* marcasite-type iron diphosphide in Pnnm, orthorhombic, at 600 K: r²SCAN median phonon mean free path for heat conduction 27 nm, median vg of heat-carrying phonons 3.8 km s⁻¹, median phonon scattering time for heat-carrying modes 7.3 ps